Simulation summary

splitting of chemisorbed CH3C(CH2)(CH3)N into adsorbed CH3C(CH2)CH3 and a nitrogen adatom on Si-terminated Mo3Si(110)
functional: harmonic transition-state theory on rev-vdW-DF2
remark: this method missed its lab check on barriers
log10 of the forward rate coefficient in s⁻¹ at 200 °C: 2.9
log10 of the forward rate coefficient in s⁻¹ at 300 °C: 4.9
log10 of the forward rate coefficient in s⁻¹ at 400 °C: 6.3
log10 of the site-normalized backward rate constant in s⁻¹ at unit coverages, 300 °C: 11.2

gaseous RhO⁺, triplet, cation of: rhodium monoxide
functional: B2GP-PLYP-D3(BJ)//ωB97X-D3(BJ)
E_elec(S = 2) − E_elec(S = 1): 0.91 eV

bond scission of adsorbed CH3CHCH2 that gives CH2CHCH2* and H* on cobalt (0001)
functional: harmonic transition-state theory on optB88-vdW//rev-vdW-DF2
remark: the same calculation in rev-vdW-DF2 missed its lab check on barriers
log10 of the forward rate coefficient in s⁻¹ at 200 °C: 7.7
log10 of the forward rate coefficient in s⁻¹ at 300 °C: 8.7
log10 of the forward rate coefficient in s⁻¹ at 400 °C: 9.3
log10 of the site-normalized backward rate constant in s⁻¹ at unit coverages, 300 °C: 6.2
log10 of the reactive sticking probability at 300 °C: -0.2

θ-CuGa2 (P4/mmm)
functional: PBEsol
remark: not checked against measurements
λ_e-ph: 0.367
transport electron-phonon coupling constant λ_tr along a: 0.397
transport electron-phonon coupling constant λ_tr along c: 0.338
logarithmically averaged phonon energy ħω_log: 13.5 meV

amorphous gallium zinc oxide (Ga:Zn = 1:1 in atomic ratio) with interstitial hydrogen, structure 6, 162 atoms per cell
functional: r2SCAN + transition-state theory
remark: a learned potential made the glass; the activation energy is too high, to judge by measurements
activation energy E_a for diffusion of the defect with charge +1 between 100 and 400 °C: 1.10 eV
log10 of the diffusion pre-exponential factor D_0 in cm²/s, charge state +1, 100 to 400 °C: -2.1

a stack of nitrided GeO2 on Ge(001), interface 1
functional: HSE06
remark: one small model of the interface; this method missed its lab check
valence band offset, E_VBM(Ge) − E_VBM(a-GeO2): 3.50 eV
height of the amorphous GeO2 conduction band edge above that of Ge: 1.02 eV

diamond cubic Si, Mg substitutional
functional: r2SCAN with HSE06 band edges
remark: a charge may not be stable
(−/2−) charge transition level above the VBM: 1.03 eV
(−/2−) charge transition level below the CBM: 0.11 eV

clean Si(001)-2×1, strained by −3.0% in its plane, reaction S (adatom) + Si (top layer) → S (top layer) + Si (adatom) (an adatom's exchange into the top layer), 2.22 nm² cell
functional: transition-state theory on RPBE//r2SCAN+rVV10
remark: not checked against measurements
log10(k/s⁻¹) at 400 °C: 2.1
log10(k/s⁻¹) at 600 °C: 4.6
log10(k/s⁻¹) at 800 °C: 6.2
log10(k/s⁻¹) at 1000 °C: 7.2

H-occupied O vacancy in amorphous In-Zn oxide with In:Zn = 5:1, mean of the values at the individual sites
functional: DD-PBE0
remark: a learned potential made the glass; not checked against measurements
ΔE_r per H, empty vacancy (charge +2) + H2(g) → filled vacancy (charge +1), Fermi level at the conduction-band minimum, negative = exothermic: -0.28 eV
ΔE_r per H, empty vacancy (charge 0) + H2(g) → filled vacancy (charge +1), Fermi level at the conduction-band minimum, negative = exothermic: -0.60 eV

HCl-adsorbed anatase TiO2(101) (3.4 HCl/nm², initially bare), reaction HCl(g) → HCl(surface, split or whole), 1.16 nm² surface cell
functional: RPBE//r2SCAN+rVV10
remark: not checked against measurements
mean energy of reaction for building up this coverage from zero: -0.47 eV
mean differential reaction energy over the coverage step from 2.6 per nm² to this coverage: -0.50 eV

monoclinic HfO2 (P2_1/c), substitutional W impurity at the Hf site
functional: HSE06
shortest W–O separation, defect charge +2: 1.85 Å
displacement of W from the lattice site in charge state +2: 0.03 Å
shortest W–O separation, defect charge +1: 1.91 Å
displacement of W from the lattice site in charge state +1: 0.05 Å
shortest W–O separation, defect charge 0: 2.01 Å
displacement of W from the lattice site in charge state 0: 0.04 Å

barium palladium boride (BaPd4B) (Pnma), crystal structure from r2SCAN, cell edges b, a, c in order of increasing length
functional: r2SCAN with spin–orbit coupling
resistivity–mean free path product for transport along a, constant-λ approximation: 19.4 ×10⁻¹⁶ Ω m²
b-axis ρ₀λ figure of merit in the constant-mean-free-path approximation: 34.9 ×10⁻¹⁶ Ω m²
(ρ₀λ)_c, constant mean free path: 61.9 ×10⁻¹⁶ Ω m²
product of bulk resistivity and electron mean free path ρ_0λ (constant λ, conductivity averaged over directions): 31.1 ×10⁻¹⁶ Ω m²

intermetallic Nb3Be2 (P4/mbm)
functional: PBEsol
remark: not checked against measurements
squared Drude plasma frequency (ħω_p)² along a: 15.4 eV²
ħ²ω_p² (Drude, E ∥ c): 27.0 eV²

gas-phase ion-pair formation e⁻ + MgCp2 → MgCp⁺ + Cp⁻ + e⁻
functional: B2GP-PLYP-D3(BJ)//ωB97X-D3(BJ)
remark: not checked against measurements
thermodynamic threshold (T = 0 K): 8.22 eV

an O vacancy with added F near the interface of amorphous SiO2 on amorphous InGaZnO4 (model 2), 0.5 Å into the amorphous SiO2 from interface 2
functional: r2SCAN
remark: one site in one model; shallow levels aren't counted; includes a wider rearrangement of the stack
stable charge state across the a-InGaZnO4 band gap: 1 e

cobalt silicide (CoSi2) (Fm-3m), fluorite-type structure, in uniaxial strain normal to (110), lateral lattice held
functional: r2SCAN
stiffness of the softest long-wavelength acoustic mode at a tensile strain of 12%: 16.8 GPa